First-principles data

| crystal | space group | case | functional | remark | result |
|---|---|---|---|---|---|
| Y3Ga3Si | Imm2 | - | DFT (r2SCAN) | - | volume per atom 22 A^3/atom |
| Mg16HfSn15P32 | I-4 | - | r²SCANh | - | computed band gap 2.2 eV |
| TiV3C (105) | Pnma | - | DFT (r2SCAN) | - | γ_surf 2.7 J/m^2 |
| Ni7MnO16 | P-3m1 | - | r²SCAN+U+rVV10 | - | theoretical density 5.13 g/cc; signed distance to the hull of all other phases (positive above) 164 meV per atom |
| Cu2BeSnTe4 (211) | I-42m | - | r²SCAN+rVV10 | - | γ_surf 0.5 J/m^2 |
| Heusler Co2VAl | - | - | DFT (r2SCAN) | - | bulk elastic modulus 206 GPa |
| MgFeV(P2O7)2 | P1 | - | r²SCAN+U | - | heat of formation -2.5 eV atom⁻¹ |
| CuIn3P2S2 | P-4m2 | - | DFT (r2SCAN) | - | heat of formation -0.5 eV atom⁻¹ |
| MgIn2Te4 | I-4 | - | r²SCAN+rVV10 | - | volume per atom 35 A^3/atom |
| Ti2VO4 (010) | C2/c | on: cation | r²SCAN+U | - | cation-site CO adsorption energy -1.72 eV |
| Mn11Sb8 | Pnma | - | DFT (r2SCAN) | - | volume per atom 20 A^3/atom |
| LiCe3S6 | Cmc2_1 | - | r²SCAN+rVV10 | the magnetic order is undecided | magnetic moment per atom 0.0 Bohr magnetons per atom |
| Co3Be5 (221) | Cmmm | - | DFT (r2SCAN) | - | r²SCAN adsorption energy E_ads of molecularly adsorbed H2O -0.74 eV |
| Cd8Zn23CrTe32 | P-42m | - | r²SCAN+rVV10 | the magnetic order is undecided | largest local moment 3.62 Bohr magnetons; saturation magnetization 0.02 T; energy by which FM order is favored over the best competing order 0.0 meV per magnetic atom |
| LaCuIn5 | P4/mmm | - | DFT (r2SCAN) | - | heat of formation -0.4 eV atom⁻¹ |
| LiPr2Ir2 | Immm | neutral Ir vacancy defect | DFT (r2SCAN) | 4f moments left out | net magnetic moment of the vacancy supercell relative to the pristine supercell 0.00 Bohr magnetons |